DFT results

| crystal | symmetry | case | theory | remark | result |
|---|---|---|---|---|---|
| ZrB2 (zirconium diboride) | P6/mmm, hexagonal | La diffusion by exchange with a vacancy, substitutional on the Zr site, paired with a Zr vacancy, chemical potentials limited by the elemental phases or spontaneous vacancy formation, competing compounds neglected | r2SCAN | this method missed its lab check; may not be converged with the cell's size; diffusion in real samples may be far faster | activation energy of diffusion with equilibrium vacancies (Zr-rich) 11.00 eV; activation energy of diffusion with equilibrium vacancies (B-rich) 7.80 eV |
| Ti (titanium) | P6_3/mmc, hexagonal | Be diffusion by exchange with a vacancy, substitutional on the Ti site, paired with V_Ti | PBEsol on r2SCAN geometries | the same calculation in r2SCAN missed its lab check on differences between solutes | activation energy of diffusion with equilibrium vacancies 3.19 eV; activation energy of diffusion at a fixed vacancy concentration 0.98 eV |
| ZrN | Fm-3m | Rh migration by the vacancy mechanism, on Zr's site, paired with a vacancy of Zr, rich limits set by the pure elements or spontaneous vacancies, ignoring other compounds | PBEsol on r2SCAN geometries | the same calculation in r2SCAN missed its lab check; diffusion in real samples may be far faster | activation energy of diffusion with equilibrium vacancies (Zr-rich) 5.60 eV; activation energy of diffusion with equilibrium vacancies (N-rich) 2.63 eV |
| AlTa2C | P6_3/mmc, hexagonal | Fe diffusion by exchange with a vacancy, substitutional on the Al site, paired with V_Al | r2SCAN | this method missed its lab check; diffusion in real samples may be far faster | activation energy of diffusion with equilibrium vacancies (against bulk Al) 3.89 eV |
| Ta2C (tantalum hemicarbide) | P-3m1, trigonal | Re diffusion by exchange with a vacancy, substitutional on the Ta site, paired with a Ta vacancy, chemical potentials limited by the elemental phases or spontaneous vacancy formation, competing compounds neglected | RPBE on r2SCAN geometries | the same calculation in r2SCAN missed its lab check; a structure wasn't relaxed in its final electronic state; diffusion in real samples may be far faster | activation energy of diffusion with equilibrium vacancies (Ta-rich) 8.70 eV; activation energy of diffusion with equilibrium vacancies (C-rich) 7.71 eV |
| VN (vanadium nitride) | P-6m2, hexagonal | La diffusion by exchange with a vacancy, substitutional on the V site, paired with a V vacancy, chemical potentials limited by the elemental phases or spontaneous vacancy formation, competing compounds neglected | optB86b-vdW on r2SCAN geometries | the same calculation in r2SCAN missed its lab check; a structure wasn't relaxed in its final electronic state; diffusion in real samples may be far faster | activation energy of diffusion with equilibrium vacancies (V-rich) 5.96 eV; activation energy of diffusion with equilibrium vacancies (N-rich) 3.23 eV |
| RhSi (rhodium silicide) | Pnma, orthorhombic | Fe diffusion by exchange with a vacancy, at a Rh lattice site with a paired Rh vacancy, cell axes ordered b < a < c, rich limits bounded by the pure elements or by spontaneously forming vacancies, no competing compounds included | optB86b-vdW on r2SCAN geometries | the same calculation in r2SCAN missed its lab check; an upper bound; diffusion in real samples may be far faster | activation energy of diffusion with equilibrium vacancies (Rh-rich) 5.19 eV; activation energy of diffusion with equilibrium vacancies (Si-rich) 3.62 eV |
| MoC (molybdenum monocarbide) | P-6m2, hexagonal | Ni diffusion by exchange with a vacancy, substitutional on the Mo site, paired with a Mo vacancy, chemical potentials limited by the elemental phases or spontaneous vacancy formation, competing compounds neglected | PBEsol on r2SCAN geometries | the same calculation in r2SCAN missed its lab check; diffusion in real samples may be far faster | activation energy of diffusion with equilibrium vacancies (Mo-rich) 8.84 eV; activation energy of diffusion with equilibrium vacancies (C-rich) 8.39 eV |
| Re | P63/mmc | Zr migration by the vacancy mechanism, on Re's site, paired with a vacancy of Re | optB86b-vdW on r2SCAN geometries | the same calculation in r2SCAN missed its lab check on differences between solutes | activation energy of diffusion with equilibrium vacancies 4.45 eV; activation energy of diffusion at a fixed vacancy concentration 1.12 eV |
| V2AlC | P63/mmc | La migration by the vacancy mechanism, on Al's site, paired with a vacancy of Al | RPBE on r2SCAN geometries | the same calculation in r2SCAN missed its lab check; may not be converged with the cell's size; diffusion in real samples may be far faster | activation energy of diffusion with equilibrium vacancies (against bulk Al) 2.67 eV |
| Pd2Si (palladium silicide) | P-62m, hexagonal | Na diffusion by exchange with a vacancy, substitutional on the Pd site, paired with a Pd vacancy, chemical potentials limited by the elemental phases or spontaneous vacancy formation, competing compounds neglected | PBEsol on r2SCAN geometries | the same calculation in r2SCAN missed its lab check; diffusion in real samples may be far faster | activation energy of diffusion with equilibrium vacancies (Pd-rich) 2.96 eV; activation energy of diffusion with equilibrium vacancies (Si-rich) 1.81 eV |
| NbAl3 (niobium trialuminide) | I4/mmm, tetragonal | Si diffusion by exchange with a vacancy, substitutional on the Al site, paired with an Al vacancy, chemical potentials limited by the elemental phases or spontaneous vacancy formation, competing compounds neglected | RPBE on r2SCAN geometries | the same calculation in r2SCAN missed its lab check; diffusion in real samples may be far faster | activation energy of diffusion with equilibrium vacancies (Nb-rich) 2.27 eV; activation energy of diffusion with equilibrium vacancies (Al-rich) 2.83 eV |
| IrSi (iridium monosilicide) | Pnma, orthorhombic | Li diffusion by exchange with a vacancy, at a Si lattice site with a paired Si vacancy, cell axes ordered b < a < c, rich limits bounded by the pure elements or by spontaneously forming vacancies, no competing compounds included | optB86b-vdW on r2SCAN geometries | the same calculation in r2SCAN missed its lab check; diffusion in real samples may be far faster | activation energy of diffusion with equilibrium vacancies (Ir-rich) 2.78 eV; activation energy of diffusion with equilibrium vacancies (Si-rich) 4.08 eV |
| RuSi (ruthenium monosilicide) | Pm-3m, cubic | Mn diffusion by exchange with a vacancy, substitutional on the Si site, paired with a Si vacancy, chemical potentials limited by the elemental phases or spontaneous vacancy formation, competing compounds neglected | PBEsol on r2SCAN geometries | the same calculation in r2SCAN missed its lab check; may not be converged with the cell's size; diffusion in real samples may be far faster | activation energy of diffusion with equilibrium vacancies (Ru-rich) 3.36 eV; activation energy of diffusion with equilibrium vacancies (Si-rich) 4.28 eV |
| OsAl | Pm-3m | Hf migration by the vacancy mechanism, on Al's site, paired with a vacancy of Al, rich limits set by the pure elements or spontaneous vacancies, ignoring other compounds | PBEsol on r2SCAN geometries | the same calculation in r2SCAN missed its lab check; diffusion in real samples may be far faster | activation energy of diffusion with equilibrium vacancies (Os-rich) 6.40 eV; activation energy of diffusion with equilibrium vacancies (Al-rich) 7.11 eV |
| Al3Ni2 | P-3m1, trigonal | Rh diffusion by exchange with a vacancy, substitutional on the Ni site, paired with a Ni vacancy, chemical potentials limited by the elemental phases or spontaneous vacancy formation, competing compounds neglected | PBEsol on r2SCAN geometries | the same calculation in r2SCAN missed its lab check; diffusion in real samples may be far faster | activation energy of diffusion with equilibrium vacancies (Ni-rich) 4.67 eV; activation energy of diffusion with equilibrium vacancies (Al-rich) 3.12 eV |